Simulation summary

Co6SiSb [P4/mmm], -0.75% uniaxial strain along [001] by PBEsol+DMFT -> largest lasting moment of a d shell in the paramagnet 0.576 μB, largest instantaneous moment of a d shell 1.515 μB, mass enhancement of the quasiparticles 1.746
GaAl3P3Bi [R3m] by PBEsol -> volume 22.8 Å³/atom
SnAl2BaO6 [P21/c], 2.5 GPa by PBEsol -> volume 13.0 Å³/atom
CuPdCa2P2 [P-6m2] by M06-SX -> calculated band gap 0.00 eV
KHI2 [R-3m] by HSE06 -> elastic constant C33 17.33 GPa, elastic constant C44 0.96 GPa, Poisson's ratio (Hill average) 0.419, longitudinal speed of sound in a polycrystal 1.864 km/s, hole mass (harmonic mean over directions) 1.017 m_e
Zn4Pt5Fe [P4/mmm] by HSE06 -> density of states within about 0.2 eV of the Fermi level 0.228 states/eV per atom, spin polarisation near the Fermi level -16.44 %, largest spin moment on one atom 3.580 μB
GePtO4 [I41md] by TM -> calculated smallest direct gap 1.070 eV
In3AuRh4 [P4/mmm] by r2SCAN+rVV10 (remark: doubtful: it includes the strain energy of another functional's geometry) -> energy of formation -0.37 eV/atom
WNb [P4/mmm] by PET-OMAD-S (machine-learned potential) -> volume 16.5 Å³/atom
MnGeF4 [C2/c] by PBEsol -> mean electron mass 1.29 m_e
Zn3Pb3S4Te2 [P3m1] by WC -> energy of formation -0.40 eV/atom
Hf4Y3LaO14 [R-3m], biaxially strained by -0.5% in the (0001) plane by TPSSh -> calculated smallest direct gap 4.625 eV
Nb2Rh3 [I4/mmm] by PET-OMat-S (machine-learned potential) -> volume 16.1 Å³/atom
ZrHfSeS5 [Pm] by HSE06+D3(BJ) -> calculated smallest direct gap 1.909 eV
Ru3Ge [Fm-3m] by WC -> net moment 0.38 μB/atom
TiSCl [C2/m] by LDA (VWN) -> calculated band gap 0.00 eV